First-principles data

diamond cubic Si (Fd-3m), interstitial C next to interstitial C, charge -1, spin 1/2, about Cs symmetry, nucleus: Si with 4 Si at 2.31 to 2.36 Å, 3.35 Å from the atom with the most spin, mean of 2 alike by HSE (remark: the isotropic part lacks core polarization) -> principal ²⁹Si hyperfine value (smallest in size) -47.8 MHz, principal ²⁹Si hyperfine value (middle in size) -48.3 MHz, principal ²⁹Si hyperfine value (largest in size) -60.9 MHz
4H-carborundum (P63mc, hexagonal), Fe at an interstitial site, 4H polytype, charge 0, spin 1, about C3v symmetry, nucleus: Si with 4 C at 1.85 to 2.05 Å and 1 Fe at 2.21 Å, 2.21 Å from the atom with the most spin, mean of 3 alike by HSE (remark: the isotropic part lacks core polarization) -> principal ²⁹Si hyperfine value (smallest in size) 10.2 MHz, principal ²⁹Si hyperfine value (middle in size) 15.0 MHz, principal ²⁹Si hyperfine value (largest in size) 16.9 MHz
beta-Si3N4 (P63/m), Cr on Si's site, charge 0, spin 1, about Cs symmetry, nucleus: Si with 4 N at 1.73 to 1.74 Å, 3.12 Å from the atom with the most spin, mean of 2 alike by HSE (remark: the isotropic part lacks core polarization) -> principal ²⁹Si hyperfine value (smallest in size) -7.56 MHz, principal ²⁹Si hyperfine value (middle in size) -7.78 MHz, principal ²⁹Si hyperfine value (largest in size) -10.7 MHz